compound  space group  case  method  remark  result
Sc₃InTi₂Zn₂N₂  Fmmm, orthorhombic  -  BEEF-vdW  -  density of states within about 0.4 eV of the Fermi energy 0.707 states/eV per atom
InAgCu₆Ni₄Sn₄  C2/m, monoclinic  -  AM05  -  density of states within about 0.4 eV of the Fermi energy 0.363 states/eV per atom
PtTe  R-3m, rhombohedral  Ca dopant on a Pt site, doped with 12.5% calcium  HSE06 hybrid DFT  -  density of states within about 0.4 eV of the Fermi energy 0.398 states/eV per atom
Pt₉Zn₂Sn  P4/mmm, tetragonal  neutral interstitial C, 24-atom supercell  DFT (PBEsol)  -  density of states within about 0.4 eV of the Fermi energy 0.523 states/eV per atom
In₂AlSb₃  Pmmn, orthorhombic  -  SOGGA  -  density of states within about 0.4 eV of the Fermi energy 0.351 states/eV per atom
Ta₈Nb  I4/mmm, tetragonal  -  r2SCAN+rVV10  -  density of states within about 0.4 eV of the Fermi energy 1.286 states/eV per atom
Co₃Se₄ (tricobalt tetraselenide)  I4₁/amd, tetragonal  -  DFT-LDA  -  density of states within about 0.4 eV of the Fermi energy 0.723 states/eV per atom
MgYAgCu  F-43m  neutral Ag vacancy, 32-atom cell  DFT-LDA  -  density of states within about 0.4 eV of the Fermi energy 0.677 states/eV per atom
Zr8C4O  P-4m2  neutral Zr interstitial, 26-atom cell  MVS  -  density of states within about 0.4 eV of the Fermi energy 0.509 states/eV per atom
Mg₂AlNb₆C₃  Cm, monoclinic  -  r2SCAN meta-GGA  -  density of states within about 0.4 eV of the Fermi energy 0.423 states/eV per atom; polycrystalline shear modulus in the Voigt-Reuss-Hill approximation 94.29 GPa; aggregate Young's modulus Y (VRH) 233.5 GPa; formation energy referenced to the R3m phases of MgNb₂C and AlNb₂C 1.120 meV atom⁻¹; Poisson's ratio (Hill) 0.238; speed of sound (longitudinal, polycrystalline) 6.764 km s⁻¹
Pt₉Zn₂In  P4/mmm, tetragonal  -  r2SCAN+SOC  -  density of states within about 0.4 eV of the Fermi energy 0.743 states/eV per atom
Sr₂Fe₂OSe₂F₂  I4/mmm, tetragonal  neutral Sr monovacancy, 36-atom supercell  r2SCAN meta-GGA  -  density of states within about 0.4 eV of the Fermi energy 0.228 states/eV per atom; spin polarisation of the electronic states near the Fermi level -85.83 %; net spin magnetic moment per cell 34 μB; max. atomic spin moment m_s 3.582 μB
Sc₂Co₆B  Fm-3m, cubic  neutral Co-on-Sc antisite, 36-atom supercell  AM05  -  density of states within about 0.4 eV of the Fermi energy 1.168 states/eV per atom; spin polarisation of the electronic states near the Fermi level -48.69 %; net spin magnetic moment per cell 21.53 μB; max. atomic spin moment m_s 1.854 μB
Nb₂B₃  Cmcm, orthorhombic  Zr dopant on a Nb site (7-fold site), doped with 12.5% zirconium  rMS-RPBEl  -  density of states within about 0.4 eV of the Fermi energy 0.279 states/eV per atom
V6Ga2C  I4/mmm  neutral V-on-Ga antisite, 36-atom cell  HSE06 hybrid DFT  doubtful: the average over energy may be far from the value at the Fermi level itself, and can even change the other way  density of states within about 0.4 eV of the Fermi energy 0.487 states/eV per atom
FeCo₃Al₄  P4/mmm, tetragonal  Pd dopant on a Co site (site 2 of 2), site fraction 1/12  DFT (PBEsol)  -  density of states within about 0.4 eV of the Fermi energy 0.621 states/eV per atom; spin polarisation of the electronic states near the Fermi level -9.73 %; max. atomic spin moment m_s 0.302 μB